Formula, Symmetry, System, Method, Largest lasting moment of a d shell in the paramagnet [μB], Largest instantaneous moment of a d shell [μB]
WVS3Se, Imm2, "neutral Se-on-W antisite, 24-atom cell", PBEsol+DMFT, 0.507, 1.840